Computed values

AMSET without the carriers' screening of phonons (r2SCAN's bands fitted to HSE06's, with spin-orbit coupling) run on wurtzite-stannite Cu₂ZnGeS₄ in Pmn2₁, temperature: 600, bands: hse06, carriers: holes, doping: 19 finished: S (AMSET, p = 10¹⁹ cm⁻³, T = 600 K) = 400 uV/K, p-type power factor anisotropy at 600 K (AMSET, best-axis peak over worst-axis value at the same doping) = 1.5
AMSET without the carriers' screening of phonons (r2SCAN's bands fitted to HSE06's, with spin-orbit coupling) run on indium selenide In₂Se₃ in Cc, temperature: 600, bands: hse06, carriers: holes, doping: 19 finished: S (AMSET, p = 10¹⁹ cm⁻³, T = 600 K) = 389 uV/K, peak thermoelectric power factor (PF) for holes calculated with AMSET at 600 K = 3.3 μW/(cm K²), (S²σ)_max for hole doping along the highest-PF axis (AMSET, T = 600 K) = 6.9 μW/(cm K²), p-type power factor anisotropy at 600 K (AMSET, best-axis peak over worst-axis value at the same doping) = 6.4, ZT_max (p-type, T = 600 K, κph assumed) = 0.18